Relaxed structures from a DFT study of these cases:
- an O vacancy with added N near the interface of amorphous SiO2 on β-Ga2O3(-201)
- an O vacancy near the interface of amorphous SiO2 on β-Ga2O3(-201)

They can include metastable forms and reference structures, such as a clean host or a free molecule. Learned potentials proposed many of the starting structures, and made any amorphous part.

A periodic cell (Ga60NO155Si33, charge +3), relaxed in r2SCAN:
249
Lattice="10.5862 0 0 0.3246 10.5813 0 0 0 27.0751" pbc="T T T"
Ga 8.037 0.559 0.315
Ga 4.118 6.803 0.311
Ga 10.326 2.868 0.557
Ga 1.797 4.75 0.647
O 9.802 1.105 0.827
O 3.535 5.151 0.914
O 5.837 7.143 0.914
O 8.085 9.371 0.863
O 9.023 6.545 1.029
O 2.069 0.352 1.213
O 1.436 3.059 1.199
Ga 6.409 8.813 1.228
O 10.805 8.881 1.229
O 6.984 1.612 1.352
O 4.124 2.363 1.433
O 6.335 4.478 1.419
O 3.054 7.988 1.352
O 5.157 10.082 1.442
O 9.132 3.845 1.512
O 0.873 5.959 1.656
Ga 0.188 0.073 2.233
Ga 5.348 1.179 2.222
Ga 7.504 3.218 2.187
Ga 4.6 4.062 2.152
Ga 9.077 8.422 2.206
Ga 6.623 6.09 2.318
Ga 3.548 9.595 2.347
Ga 2.507 2.078 2.405
Ga 1.492 7.539 2.382
Ga 9.743 5.435 2.48
O 7.242 7.983 2.946
O 9.569 10.024 3.224
O 0.83 1.48 3.338
O 5.832 2.843 3.331
O 1.755 9.295 3.297
O 3.532 0.719 3.425
O 8.012 5.304 3.411
O 5.15 5.618 3.437
O 10.105 7.273 3.368
O 3.08 3.616 3.482
O 6.371 0.117 3.609
O 8.543 2.291 3.627
O 4.557 8.539 3.642
O 0.16 4.373 3.723
O 2.345 6.521 3.759
Ga 8.071 0.587 4.067
Ga 10.257 2.665 4.142
Ga 1.883 4.794 4.164
Ga 4.077 6.865 4.186
Ga 6.229 9.035 4.178
Ga 5.659 3.05 5.074
Ga 3.452 0.942 5.248
Ga 7.817 5.209 5.234
Ga 10.002 7.295 5.209
Ga 1.622 9.399 5.163
O 1.071 7.772 5.841
O 3.272 9.852 5.845
O 5.126 1.445 5.869
O 7.283 3.551 5.856
O 9.495 5.649 5.864
O 8.812 8.491 5.944
O 0.169 0 6.028
O 7.982 0.675 5.973
O 10.143 2.782 6.037
O 6.634 6.416 5.975
O 6.074 9.162 6.031
O 2.308 2.12 6.094
O 1.729 4.899 6.06
O 3.887 7.004 6.055
O 4.641 4.076 6.295
Ga 6.192 0.302 6.99
Ga 8.411 2.413 6.979
Ga 10.518 4.545 7.049
Ga 2.115 6.676 7.023
Ga 7.294 7.904 7.003
Ga 9.492 10.002 6.952
Ga 0.772 1.517 7.068
Ga 2.827 3.67 7.112
Ga 5.104 5.884 7.054
Ga 4.275 8.838 7.094
Ga 5.557 3.16 7.876
O 6.814 1.866 8.005
O 5.48 7.581 8.047
O 7.702 9.652 7.997
O 9.589 1.178 8.055
O 1.099 3.307 8.137
O 8.975 3.939 8.103
O 3.295 5.431 8.063
O 0.585 6.061 8.117
O 2.733 8.199 8.097
O 4.956 10.377 8.122
O 6.103 4.827 8.339
O 8.294 6.832 8.256
O 10.452 8.973 8.286
O 1.817 0.518 8.424
O 3.894 2.691 8.437
Ga 9.987 7.273 8.796
Ga 7.823 5.144 8.866
Ga 1.575 9.401 8.854
Ga 3.521 0.992 9.005
Ga 7.495 9.685 9.808
Ga 9.477 1.288 9.885
Ga 3.058 5.571 9.874
Ga 5.276 7.625 9.88
Ga 0.904 3.425 9.984
O 6.979 8.043 10.374
O 4.758 5.946 10.454
O 9.097 10.289 10.473
O 0.528 1.733 10.596
O 2.579 3.933 10.561
O 4.125 8.834 10.619
O 7.698 5.288 10.709
O 1.975 6.778 10.727
O 9.819 7.318 10.681
O 1.285 9.45 10.71
O 5.987 0.164 10.783
O 3.503 1.277 10.94
O 8.305 2.385 10.857
O 10.322 4.525 10.932
Ga 6.942 1.436 11.64
Ga 0.447 6.16 11.636
Ga 7.984 7.008 11.587
Ga 10.194 9.185 11.627
Ga 2.587 8.35 11.729
Ga 4.649 10.255 11.745
Ga 8.65 4.041 11.819
O 5.674 2.781 11.856
Ga 3.424 2.99 11.948
Ga 1.441 0.733 11.999
Ga 5.451 5.295 12.029
O 8.622 8.633 12.47
N 6.523 3.766 12.553
O 2.961 10.038 12.621
O 10.369 0.172 12.731
O 6.272 6.756 12.652
O 0.688 7.881 12.841
O 3.968 4.54 12.92
O 1.941 2.353 12.955
O 1.312 5.193 12.996
O 8.793 5.912 12.999
O 3.58 7.328 13.003
O 5.629 9.55 13.23
O 7.529 0.721 13.305
O 9.575 3.023 13.317
Ga 7.44 9.468 13.54
Ga 9.256 1.245 13.66
Ga 0.73 3.591 13.697
Ga 2.896 5.832 13.77
Ga 5.25 7.81 13.81
O 6.268 3.479 13.892
Si 8.324 6.6 14.464
Si 0.505 7.874 14.474
O 7.316 7.91 14.601
O 9.716 7.244 15.033
O 0.823 9.366 14.995
O 1.601 6.797 15.057
Si 6.867 3.946 15.345
O 7.722 5.32 15.297
O 0.664 4.172 15.428
O 4.668 7.285 15.427
O 9.284 0.55 15.562
O 7.671 2.602 15.792
O 3.038 5.164 15.879
Si 1.386 5.454 16.048
O 5.514 4.114 16.198
Si 0.507 10.432 16.163
O 1.155 1.123 16.333
O 3.192 2.765 16.534
Si 8.094 1.265 16.577
Si 4.011 4.128 16.757
Si 4.743 8.027 16.838
O 6.883 0.272 16.936
O 3.803 9.375 16.91
O 6.287 8.448 17.167
Si 2.068 1.99 17.404
O 0.711 5.964 17.377
O 0.382 9.579 17.491
O 8.973 1.611 17.858
O 4.16 7.122 18.051
Si 6.689 9.729 18.062
O 8.164 4.083 18.231
O 2.942 1.042 18.342
O 4.063 4.572 18.307
O 1.202 2.965 18.356
Si 3.727 10.092 18.385
O 6.323 5.936 18.778
Si 10.595 6.28 18.818
O 8.978 6.435 18.769
O 5.3 10.096 18.865
Si 8.491 2.685 18.983
Si 4.715 5.923 18.98
Si 0.881 9.216 19.017
Si 7.789 5.394 19.137
O 7.927 9.449 19.058
O 2.477 9.416 19.191
O 0.615 7.666 19.32
O 7.077 2.175 19.576
Si 0.61 3.463 19.807
O 0.442 5.069 19.772
O 10.442 10.121 19.892
O 9.728 2.795 20.003
Si 8.901 9.756 20.334
O 4.256 6.09 20.504
O 7.786 4.918 20.672
Si 6.836 1.556 21.07
O 1.52 3.098 21.058
O 7.917 0.372 21.168
O 5.32 1.024 21.172
O 9.067 8.493 21.326
O 3.218 10.375 21.732
O 7.237 2.712 22.117
Si 7.21 4.331 22.079
Si 4.344 5.658 22.081
Si 4.088 0.842 22.201
O 5.659 4.734 22.245
Si 2.31 3.38 22.447
O 3.49 2.3 22.494
O 2.989 4.845 22.459
O 0.87 8.806 22.536
Si 9.819 8.618 22.769
Si 2.13 9.807 22.853
O 4.518 6.941 23.044
O 8.2 4.913 23.197
O 1.153 0.58 23.423
O 9.24 9.967 23.47
O 4.723 0.315 23.589
O 9.358 7.303 23.589
O 1.305 3.153 23.727
O 3.078 9.195 24.006
Si 8.268 6.219 24.147
O 6.766 6.742 24.307
Si 0.792 1.776 24.414
Si 5.226 7.168 24.51
O 9.791 1.626 24.697
Si 4.395 9.904 24.669
Si 8.935 0.221 24.844
O 5.414 8.72 25.002
O 7.605 0.643 25.627
O 8.738 5.763 25.61
O 4.296 6.482 25.625
O 1.462 1.545 25.904
O 9.934 9.719 25.883
O 3.672 0.141 26.016
O 0.272 7.236 26.268
O 1.819 9.432 26.3
Si 2.193 0.273 26.634
Si 0.397 8.793 26.641
O 0.189 4.623 26.661
Si 9.838 6.036 26.727

A periodic cell (Ga60NO155Si33, charge +5), relaxed in r2SCAN:
249
Lattice="10.5862 0 0 0.3246 10.5813 0 0 0 27.0751" pbc="T T T"
Ga 8.006 0.552 0.285
Ga 4.074 6.795 0.319
Ga 10.295 2.854 0.529
Ga 1.764 4.734 0.637
O 9.768 1.093 0.812
O 8.05 9.362 0.831
O 3.496 5.143 0.919
O 5.796 7.131 0.91
O 8.994 6.527 0.997
O 2.031 0.348 1.214
O 1.387 3.055 1.216
Ga 6.374 8.805 1.179
O 10.764 8.876 1.21
O 6.95 1.593 1.334
O 4.081 2.351 1.417
O 6.301 4.47 1.403
O 3.01 7.979 1.351
O 5.122 10.066 1.432
O 9.101 3.822 1.5
O 0.842 5.935 1.665
Ga 4.566 4.048 2.128
Ga 0.144 0.067 2.216
Ga 5.311 1.167 2.19
Ga 7.466 3.202 2.153
Ga 9.035 8.414 2.179
Ga 6.586 6.082 2.305
Ga 3.506 9.588 2.33
Ga 2.467 2.066 2.397
Ga 9.7 5.417 2.449
Ga 1.442 7.532 2.364
O 7.208 7.978 2.927
O 9.524 10.012 3.216
O 0.783 1.462 3.346
O 5.793 2.832 3.303
O 1.703 9.286 3.284
O 3.491 0.708 3.412
O 7.975 5.298 3.402
O 5.117 5.605 3.432
O 10.056 7.262 3.352
O 3.043 3.602 3.482
O 6.316 0.127 3.611
O 8.482 2.291 3.632
O 4.505 8.54 3.64
O 10.679 4.374 3.736
O 2.29 6.526 3.765
Ga 8.024 0.578 4.043
Ga 10.204 2.656 4.117
Ga 1.831 4.787 4.117
Ga 4.032 6.856 4.146
Ga 6.188 9.031 4.137
Ga 5.61 3.034 5.036
Ga 1.562 9.39 5.133
Ga 3.406 0.933 5.223
Ga 7.768 5.172 5.213
Ga 9.949 7.263 5.182
O 0.999 7.773 5.848
O 3.203 9.855 5.84
O 5.07 1.45 5.885
O 7.218 3.529 5.878
O 9.424 5.639 5.895
O 7.935 0.636 5.971
O 10.066 2.76 6.033
O 1.659 4.889 6.029
O 6.595 6.366 5.993
O 3.849 7.006 6.027
O 8.773 8.43 5.99
O 6.044 9.146 6.002
O 2.249 2.099 6.074
O 0.441 10.543 6.052
O 4.593 4.062 6.263
Ga 6.156 0.269 6.959
Ga 0.716 1.498 7.042
Ga 8.353 2.376 6.97
Ga 10.46 4.519 7.019
Ga 5.052 5.853 7.031
Ga 2.065 6.659 6.954
Ga 7.242 7.857 7
Ga 4.234 8.812 7.014
Ga 9.439 9.961 6.95
Ga 2.773 3.653 7.058
Ga 5.498 3.108 7.802
O 6.767 1.828 8.007
O 3.243 5.417 7.981
O 5.456 7.583 7.99
O 7.658 9.609 8.011
O 9.534 1.145 8.066
O 1.025 3.285 8.086
O 0.548 6.026 8.146
O 2.699 8.164 8.094
O 4.922 10.338 8.104
O 8.926 3.894 8.169
O 10.367 8.947 8.345
O 1.756 0.506 8.426
O 3.83 2.682 8.408
O 6.008 4.769 8.378
O 8.194 6.763 8.352
Ga 9.912 7.222 8.785
Ga 1.522 9.378 8.805
Ga 3.479 0.97 8.943
Ga 7.722 5.059 8.908
Ga 2.932 5.656 9.746
Ga 5.199 7.777 9.78
Ga 7.444 9.667 9.805
Ga 9.442 1.316 9.873
Ga 0.759 3.481 9.896
O 4.622 6.115 10.306
O 6.9 8.044 10.441
O 2.421 4.027 10.455
O 0.48 1.791 10.601
O 4.074 8.972 10.557
O 8.974 10.383 10.591
O 1.912 6.83 10.71
O 9.706 7.296 10.705
O 1.218 9.492 10.691
O 5.974 0.198 10.807
O 3.52 1.346 10.897
O 10.187 4.591 10.884
O 7.391 5.113 10.882
O 8.322 2.418 10.951
Ga 5.551 5.351 11.64
Ga 0.395 6.189 11.598
Ga 10.157 9.192 11.645
Ga 7.138 1.242 11.699
Ga 7.924 7.027 11.689
Ga 2.562 8.429 11.655
Ga 3.248 3.014 11.766
Ga 4.668 10.306 11.764
Ga 1.414 0.739 11.947
Ga 8.72 4.021 11.956
O 5.906 2.562 12.396
O 8.621 8.61 12.522
O 4.101 4.517 12.56
O 2.968 10.085 12.591
O 10.397 0.144 12.747
O 6.253 6.636 12.678
O 0.723 7.868 12.82
O 1.949 2.346 12.928
O 1.312 5.112 12.867
O 3.609 7.373 12.862
N 6.723 3.364 13.09
O 8.766 5.824 13.087
O 5.681 9.492 13.221
O 7.621 0.63 13.44
O 9.655 2.996 13.396
Ga 2.915 5.816 13.367
Ga 9.344 1.212 13.732
Ga 7.47 9.396 13.676
Ga 0.803 3.56 13.756
Ga 5.237 7.76 13.764
O 6.226 3.927 14.005
Si 0.66 7.835 14.464
Si 8.452 6.541 14.596
O 7.388 7.793 14.651
O 1.787 6.702 14.916
O 9.866 7.232 15.029
O 0.984 9.322 15.014
O 0.91 4.16 15.448
O 4.659 7.335 15.39
O 9.44 0.562 15.603
O 8.025 5.346 15.647
O 7.762 2.614 15.872
O 3.227 5.178 16.147
Si 1.627 5.464 16.053
Si 0.705 10.435 16.153
O 1.34 1.146 16.275
Si 7.321 4.104 16.391
O 5.727 4.195 16.479
Si 8.203 1.211 16.587
O 3.444 2.742 16.681
Si 4.76 8.045 16.809
O 6.988 0.215 16.885
O 3.84 9.4 16.929
Si 4.177 4.143 16.979
O 6.318 8.436 17.134
O 0.809 6.072 17.272
Si 2.21 1.987 17.417
O 0.542 9.654 17.511
O 8.998 1.619 17.909
O 7.941 4.1 18.024
O 4.185 7.122 18.016
Si 6.757 9.697 18.037
O 1.282 2.97 18.309
O 2.949 1.004 18.426
Si 3.794 10.073 18.428
O 4.218 4.572 18.537
O 9.093 6.301 18.682
Si 10.733 6.304 18.741
O 6.376 6.123 18.84
O 5.388 10.098 18.851
Si 8.46 2.702 18.975
Si 0.974 9.25 19.045
O 8.015 9.426 19.011
Si 7.797 5.493 19.143
Si 4.745 6.033 19.061
O 2.576 9.349 19.245
O 0.599 7.715 19.294
O 7.045 2.258 19.565
Si 0.706 3.524 19.743
O 0.681 5.133 19.685
O 9.726 3.058 19.854
O 10.516 10.161 19.891
Si 8.969 9.78 20.3
O 7.819 4.8 20.562
O 4.266 6.299 20.55
O 1.489 3.08 21.045
O 7.981 0.446 21.057
Si 6.835 1.569 21.063
O 5.349 0.988 21.18
O 9.092 8.529 21.303
O 3.231 10.375 21.738
Si 7.205 4.343 22.039
O 7.232 2.728 22.108
O 5.669 4.791 22.124
Si 4.336 5.716 22.082
Si 4.098 0.838 22.209
O 3.516 2.315 22.436
Si 2.323 3.382 22.419
O 2.997 4.852 22.383
O 0.874 8.827 22.537
Si 9.822 8.66 22.764
Si 2.141 9.815 22.866
O 8.201 4.999 23.095
O 4.507 6.948 23.091
O 1.176 0.595 23.431
O 9.236 10.026 23.423
O 4.719 0.332 23.608
O 9.332 7.359 23.584
O 1.337 3.163 23.71
O 3.087 9.196 24.015
Si 8.258 6.254 24.124
O 6.752 6.743 24.326
Si 0.803 1.797 24.411
Si 5.217 7.179 24.551
O 9.799 1.652 24.681
Si 4.392 9.915 24.69
Si 8.934 0.249 24.82
O 5.41 8.732 25.044
O 7.601 0.67 25.597
O 8.749 5.736 25.555
O 4.273 6.482 25.64
O 9.912 9.714 25.84
O 1.447 1.569 25.913
O 3.65 0.155 26.026
O 0.254 7.233 26.256
O 1.79 9.445 26.293
Si 2.167 0.283 26.634
O 0.168 4.611 26.648
Si 0.369 8.795 26.619
Si 9.82 6.027 26.697

A periodic cell (Ga60NO155Si33, charge +5), relaxed in r2SCAN:
249
Lattice="10.5862 0 0 0.3246 10.5813 0 0 0 27.0751" pbc="T T T"
Ga 8.05 0.564 0.321
Ga 4.126 6.826 0.328
Ga 10.339 2.864 0.555
Ga 1.806 4.757 0.638
O 9.823 1.096 0.821
O 3.55 5.16 0.896
O 5.853 7.148 0.923
O 8.104 9.372 0.866
O 9.027 6.507 0.995
O 2.085 0.348 1.221
O 1.453 3.06 1.184
Ga 6.43 8.817 1.239
O 10.806 8.876 1.227
O 7.007 1.605 1.379
O 4.142 2.367 1.436
O 6.351 4.479 1.427
O 3.071 7.999 1.378
O 9.156 3.82 1.544
O 5.181 10.084 1.464
O 0.903 5.948 1.689
Ga 4.609 4.072 2.143
Ga 0.208 0.079 2.232
Ga 5.362 1.184 2.23
Ga 7.515 3.218 2.197
Ga 9.091 8.444 2.221
Ga 6.639 6.092 2.321
Ga 2.521 2.088 2.399
Ga 1.503 7.548 2.383
Ga 3.566 9.604 2.358
Ga 9.755 5.435 2.46
O 7.261 7.992 2.959
O 9.588 10.035 3.241
O 0.842 1.494 3.338
O 5.844 2.849 3.341
O 1.762 9.307 3.306
O 3.55 0.73 3.429
O 8.028 5.31 3.421
O 5.166 5.629 3.445
O 10.107 7.278 3.374
O 3.086 3.636 3.468
O 6.379 0.131 3.651
O 8.54 2.304 3.673
O 4.568 8.56 3.675
O 0.154 4.399 3.755
O 2.353 6.555 3.788
Ga 8.087 0.591 4.082
Ga 10.268 2.68 4.129
Ga 1.89 4.818 4.136
Ga 4.094 6.877 4.185
Ga 6.248 9.039 4.192
Ga 5.701 3.036 5.081
Ga 3.493 0.934 5.245
Ga 7.847 5.2 5.237
Ga 10.028 7.288 5.213
Ga 1.647 9.401 5.165
O 5.154 1.45 5.913
O 7.306 3.551 5.902
O 9.504 5.659 5.913
O 1.086 7.784 5.869
O 3.29 9.861 5.872
O 8.003 0.654 6.007
O 10.162 2.785 6.048
O 6.683 6.396 6.03
O 8.856 8.458 6.031
O 2.343 2.113 6.085
O 1.762 4.913 6.052
O 3.935 7.017 6.07
O 6.115 9.147 6.061
O 0.514 10.566 6.059
O 4.686 4.078 6.303
Ga 6.232 0.286 7.013
Ga 0.795 1.521 7.037
Ga 8.437 2.401 6.987
Ga 10.551 4.545 7.043
Ga 2.148 6.678 7.012
Ga 9.523 9.99 6.989
Ga 2.871 3.674 7.064
Ga 5.142 5.873 7.065
Ga 7.328 7.882 7.053
Ga 4.318 8.82 7.081
Ga 5.587 3.144 7.871
O 9.604 1.181 8.075
O 6.85 1.856 8.051
O 1.155 3.314 8.1
O 3.342 5.438 8.054
O 0.623 6.054 8.135
O 5.533 7.567 8.083
O 2.777 8.195 8.11
O 7.725 9.633 8.066
O 4.987 10.358 8.14
O 9.023 3.913 8.169
O 1.806 0.539 8.431
O 3.912 2.703 8.433
O 6.121 4.805 8.402
O 8.287 6.816 8.399
O 10.48 8.971 8.365
Ga 10.018 7.252 8.813
Ga 1.622 9.404 8.833
Ga 3.529 0.995 8.927
Ga 7.842 5.092 8.914
Ga 9.463 1.349 9.885
Ga 1.015 3.46 9.914
Ga 3.143 5.588 9.851
Ga 5.353 7.596 9.9
Ga 7.556 9.718 9.876
O 4.811 5.95 10.515
O 9.168 10.326 10.507
O 0.507 1.837 10.6
O 2.653 3.968 10.581
O 6.99 8.102 10.553
O 4.173 8.828 10.599
O 2.051 6.819 10.689
O 9.861 7.332 10.729
O 6.053 0.287 10.81
O 10.462 4.628 10.834
O 1.425 9.532 10.755
O 3.438 1.216 10.885
O 7.694 5.17 10.853
O 8.346 2.455 10.989
Ga 6.789 1.732 11.641
Ga 0.56 6.223 11.632
Ga 10.268 9.219 11.627
Ga 4.756 10.248 11.618
O 5.543 3.081 11.687
Ga 8.036 6.986 11.673
Ga 2.676 8.327 11.702
Ga 1.527 0.767 11.825
Ga 8.971 4.094 11.783
Ga 3.56 3.017 11.909
Ga 5.603 4.999 11.907
O 8.721 8.663 12.526
O 10.474 0.217 12.702
O 6.373 6.437 12.722
O 3.083 10.12 12.678
O 0.795 7.934 12.835
O 2.071 2.341 12.937
O 4.104 4.529 13.04
O 1.417 5.214 12.966
O 3.669 7.384 12.979
O 8.916 5.913 13.083
O 5.684 9.471 13.152
O 7.5 0.841 13.267
O 9.709 3.088 13.282
Ga 9.277 1.304 13.474
Ga 7.485 9.54 13.481
Ga 0.891 3.599 13.692
Ga 3.018 5.864 13.709
Ga 5.412 7.671 13.75
N 3.636 0.621 13.996
Si 8.433 6.635 14.525
Si 0.606 7.943 14.47
O 7.349 7.894 14.534
O 3.267 0.414 15.007
O 1.689 6.833 15.019
O 0.942 9.444 14.981
O 9.796 7.374 15.052
O 0.784 4.199 15.412
O 4.708 7.303 15.374
O 9.302 0.61 15.468
O 7.907 5.41 15.521
O 7.639 2.678 15.735
O 3.122 5.22 15.948
Si 1.483 5.505 16.021
Si 0.531 10.538 16.097
O 5.613 4.23 16.229
O 1.157 1.26 16.269
Si 7.221 4.163 16.271
Si 8.087 1.274 16.448
O 3.294 2.806 16.562
O 6.882 0.281 16.821
Si 4.087 4.191 16.801
Si 4.749 8.041 16.78
O 3.817 9.395 16.868
O 6.29 8.462 17.131
O 0.739 6.025 17.311
Si 2.091 2.07 17.384
O 0.39 9.733 17.448
O 8.902 1.696 17.761
O 7.801 4.136 17.924
O 4.1 7.154 17.978
Si 6.7 9.761 17.999
O 2.899 1.047 18.294
O 1.24 3.055 18.334
O 4.144 4.602 18.36
Si 3.727 10.11 18.35
O 8.995 6.327 18.626
Si 10.63 6.343 18.742
O 6.28 6.14 18.76
O 5.312 10.151 18.793
Si 8.361 2.73 18.867
Si 4.656 6.031 18.986
Si 0.874 9.315 18.965
O 7.953 9.517 18.984
Si 7.698 5.515 19.075
O 2.48 9.412 19.138
O 0.495 7.781 19.219
O 6.978 2.253 19.501
O 9.617 3.102 19.749
Si 0.591 3.591 19.748
O 0.553 5.202 19.735
O 10.457 10.227 19.851
Si 8.919 9.834 20.28
O 7.722 4.831 20.495
O 4.185 6.234 20.486
Si 6.789 1.595 21.022
O 7.95 0.493 21.055
O 5.317 0.983 21.143
O 1.314 3.136 21.078
O 9.056 8.58 21.276
O 3.203 10.363 21.686
Si 7.157 4.374 21.994
Si 4.28 5.712 22.046
Si 4.038 0.869 22.144
O 7.185 2.761 22.051
O 5.616 4.797 22.099
O 3.444 2.351 22.254
Si 2.249 3.405 22.393
O 2.931 4.872 22.364
O 0.846 8.84 22.505
Si 9.793 8.686 22.742
Si 2.117 9.824 22.831
O 8.182 5.02 23.03
O 4.477 6.951 23.04
O 1.159 0.618 23.372
O 9.225 10.043 23.432
O 9.299 7.375 23.542
O 4.611 0.46 23.591
O 1.354 3.16 23.737
O 3.066 9.226 23.988
Si 8.248 6.253 24.093
O 6.729 6.698 24.307
Si 0.826 1.78 24.417
Si 5.214 7.217 24.487
Si 4.388 9.946 24.637
O 9.826 1.643 24.714
Si 8.951 0.246 24.844
O 5.472 8.79 24.84
O 8.774 5.737 25.515
O 7.628 0.669 25.635
O 4.271 6.611 25.629
O 9.946 9.704 25.841
O 1.514 1.52 25.887
O 3.701 0.084 26.044
O 0.267 7.228 26.256
O 1.823 9.416 26.312
Si 2.215 0.247 26.642
Si 0.394 8.786 26.633
O 0.188 4.618 26.662
Si 9.828 6.021 26.682
